DFT results

compound & space group & system & method & result \\
\hline
Sr$_3$NiCu$_2$(010) slab & Cmcm, #63 & - & the study of adsorption in BEEF-vdW (on RPBE's structures) & standard deviation of the hydrogen adsorption energy over the BEEF-vdW ensemble 0.08 eV; Bayesian error estimate for the N$_2$ adsorption energy (BEEF-vdW) 0.20 eV; BEEF-vdW error estimate for the adsorption energy of H relative to that of N$_2$ 0.14 eV \\
PtTe$_2$(0001) slab & P$\bar{3}$m1, #164 & slab: large & the study of adsorption in BEEF-vdW (on RPBE's structures) & standard deviation of the hydrogen adsorption energy over the BEEF-vdW ensemble 0.08 eV; Bayesian error estimate for the OOH adsorption energy (BEEF-vdW) 0.36 eV; BEEF-vdW error estimate for the adsorption energy of H relative to that of OOH 0.29 eV \\
Ti2CN & P4/nmm & (001) surface, slab: large & the study of adsorption in BEEF-vdW (on RPBE's structures) & standard deviation of the hydrogen adsorption energy over the BEEF-vdW ensemble 0.13 eV \\
ScAu$_2$Ga(001) slab & P4/mmm, #123 & slab: large & the study of adsorption in BEEF-vdW (on RPBE's structures) & standard deviation of the hydrogen adsorption energy over the BEEF-vdW ensemble 0.09 eV; standard deviation of the sulfur adsorption energy over the BEEF-vdW ensemble 0.23 eV; Bayesian error estimate (BEEF-vdW) for the difference in hydrogen and sulfur adsorption energies 0.23 eV \\
ScZrPt6 & P63/mmc & (0001) surface & the study of adsorption in BEEF-vdW (on RPBE's structures) & standard deviation of the hydrogen adsorption energy over the BEEF-vdW ensemble 0.13 eV; Bayesian error estimate for the CO adsorption energy (BEEF-vdW) 0.33 eV; BEEF-vdW error estimate for the adsorption energy of H relative to that of CO 0.21 eV \\
Ni$_{12}$GaB$_5$(111) slab & Immm, #71 & - & the study of adsorption in BEEF-vdW (on RPBE's structures) & standard deviation of the hydrogen adsorption energy over the BEEF-vdW ensemble 0.08 eV; Bayesian error estimate for the CO adsorption energy (BEEF-vdW) 0.18 eV; BEEF-vdW error estimate for the adsorption energy of H relative to that of CO 0.12 eV \\